Task: estimate the LC-ωPBE-D3(BJ)/SMD//B3LYP-D4 result for the rupture of the Si–N linkage of Si(NHSiH3)(OH)2-NHSiH3, a molecular model of silicon nitride, by HF together with H3PO4 in aqueous medium (with 3 extra waters treated explicitly, 1 mol L⁻¹ preassembled etchant, via an associative path other than the lowest path identified) (remark: this method missed its lab check; ωB97M-V's Si-N barriers are far below those from measured etch rates).
Answer: Gibbs free energy barrier at 25 °C (largest rise from the reactants or any preceding minimum) 42.2 kJ mol⁻¹

Task: estimate the ωB97M-V/C-PCM//B3LYP-D4 result for the aqueous cleavage of the Si-Ge bond of SiF3-Ge(SiH3)3 (a cluster model of SiGe) by OH⁻ (3 further explicit waters, etchant at 1 mol/L, an alternative to the lowest path found, associative path) (remark: this method missed its lab check; rough, as a constrained structure stands in for a saddle; ωB97M-V's barriers for Ge and SiGe are far above those from measured etch rates).
Answer: Gibbs free energy barrier at 25 °C (largest rise from the reactants or any preceding minimum) 41.6 kJ mol⁻¹

Q: What does r2SCAN-D4/SMD//B3LYP-D4 give for Ge–Ge bond rupture on OH⁻ attack in aqueous medium (germanium represented by the cluster GeH2(GeH3)–GeH3) (reactants plus 6 explicit H2O, etchant conc. 1 M, direct non-adduct route) (remark: this method missed its lab check; ωB97M-V's barriers for Ge and SiGe are far above those from measured etch rates)?
A: The Gibbs free energy barrier at 25 °C (largest rise from the reactants or any preceding minimum) is 99.9 kJ mol⁻¹ and the log10 of the Eyring rate constant per bond (s⁻¹) at 25 °C and 1 M etchant is -4.7.

Task: estimate the r2SCAN-D4/SMD//B3LYP-D4 result for acidic Ge–O hydrolysis (cluster: Ge(OGeH3)(OH)2-OGeH3, model for: GeO2, etchant: aq. H3O⁺) (3 additional explicit waters, etchant concentration 1 mol/L, associative mechanism, alternative to the lowest-energy path located) (remark: this method missed its lab check; probably too high, as the hydronium must stay beside the bond).
Answer: Gibbs free energy barrier at 25 °C (largest rise from the reactants or any preceding minimum) 43.5 kJ mol⁻¹

Task: estimate the ωB97M-V/C-PCM//B3LYP-D4 result for the NH3-assisted hydrolysis of the Si–Si bond in the silicon cluster model SiH(OH)2-SiH3 in aqueous solution (3 additional explicit waters, etchant concentration 1 mol/L, associative mechanism, alternative to the lowest-energy path located) (remark: this method missed its lab check).
Answer: Gibbs free energy barrier at 25 °C (largest rise from the reactants or any preceding minimum) 52.6 kJ mol⁻¹

Q: What does ωB97M-V/C-PCM//B3LYP-D4 give for the cleavage of the Si-C bond of Si(OH)3-CF3 by water in aqueous solution, with Si(OH)3-CF3 as a cluster model of a low-k film as made or after a plasma (associative mechanism, in pure water, 3 extra water molecules treated explicitly) (remark: this method missed its lab check)?
A: The Gibbs free energy barrier at 25 °C (largest rise from the reactants or any preceding minimum) is 100.6 kJ mol⁻¹ and the log10 of the per-bond transition state theory rate in s⁻¹ at 25 °C in pure H2O is -4.8.

Task: estimate the LC-ωPBE-D3(BJ)/SMD//B3LYP-D4 result for the aqueous cleavage of the Ge-Si bond of GeH2(OH)-SiH3 (a cluster model of SiGe) by OH⁻ with N(CH3)4⁺ (3 further explicit waters, etchant at 1 mol/L, its parts already together, associative path) (remark: this method missed its lab check; ωB97M-V's barriers for Ge and SiGe are far above those from measured etch rates).
Answer: Gibbs free energy barrier at 25 °C (largest rise from the reactants or any preceding minimum) 98.7 kJ mol⁻¹ and log10 of the Eyring rate constant per bond (s⁻¹) at 25 °C and 1 M preassociated etchant -4.5

Q: What does ωB97M-V/SMD//B3LYP-D4 give for the aqueous cleavage of the Ge-Ge bond of GeH(GeH3)(OH)-GeH3 (a cluster model of germanium) by F⁻ with NH4⁺ (3 further explicit waters, etchant at 1 mol/L, its parts already together, an alternative to the lowest path found, direct path with no adduct) (remark: this method missed its lab check; ωB97M-V's barriers for Ge and SiGe are far above those from measured etch rates)?
A: The Gibbs free energy barrier at 25 °C (largest rise from the reactants or any preceding minimum) is 128.9 kJ mol⁻¹.